Calculated properties

r²SCAN predicts that ZrNb5 [P2/m] has an electronic DOS in a window of about ±0.2 eV centered on the Fermi energy of 1.398 states/eV per atom.
r²SCAN predicts that Fe2MnPd3 [P2/m] (lattice fixed to that of MnFe2Ni3) has an electronic DOS in a window of about ±0.2 eV centered on the Fermi energy of 0.407 states/eV per atom, a spin polarization near E_F of -45.22 % and a maximum site-projected spin moment of 3.687 μ_B.
GGA-PBEsol predicts that AsNbPTa [Imm2] ((100)-plane biaxial strain: -1.6%) (remark: doubtful: the k-mesh, or the interpolation on it, may be too coarse) has an electronic DOS in a window of about ±0.2 eV centered on the Fermi energy of 0.142 states/eV per atom.
rSCAN predicts that N3VW2 [P-6m2] has an electronic DOS in a window of about ±0.2 eV centered on the Fermi energy of 0.477 states/eV per atom.
GGA-PBE gives beta-NNb2 [P-31m] ((0001)-plane biaxial strain: -3.6%) (remark: doubtful: the k-mesh, or the interpolation on it, may be too coarse) an electronic DOS in a window of about ±0.2 eV centered on the Fermi energy of 0.372 states/eV per atom.
GGA-PBE predicts that GeSiSn [Imm2] (+3% axial strain in the [100] direction) (remark: doubtful) has an electronic DOS in a window of about ±0.2 eV centered on the Fermi energy of 0.070 states/eV per atom.
GGA-PBE gives Nb3P4Ta [Pm] an electronic DOS in a window of about ±0.2 eV centered on the Fermi energy of 0.701 states/eV per atom.
r2SCAN+rVV10 gives FeMgO3 [R-3] ((0001)-plane biaxial strain: +3%) an electronic DOS in a window of about ±0.2 eV centered on the Fermi energy of 0.989 states/eV per atom, a spin polarization near E_F of -13.71 % and a maximum site-projected spin moment of 2.531 μ_B.
optB86b-vdW predicts that HfNb [Cm] has an electronic DOS in a window of about ±0.2 eV centered on the Fermi energy of 1.439 states/eV per atom.
GGA-PBE predicts that CsCl-type GaRu has an electronic DOS in a window of about ±0.2 eV centered on the Fermi energy of 0.945 states/eV per atom, an avg. Fermi velocity v_F of 4.592 10⁵ m/s, a Hill-averaged shear modulus G_H of 91.18 GPa, a Young's modulus (Voigt–Reuss–Hill average) of 237.8 GPa, an elastic constant C11 of 294.3 GPa and an elastic constant C12 of 156.7 GPa.
revTPSS gives γ-CuTi [P4/nmm] an electronic DOS in a window of about ±0.2 eV centered on the Fermi energy of 0.617 states/eV per atom and an avg. Fermi velocity v_F of 3.816 10⁵ m/s.
GGA-PBE gives NiSi2Zr [Pmn21] an electronic DOS in a window of about ±0.2 eV centered on the Fermi energy of 0.295 states/eV per atom.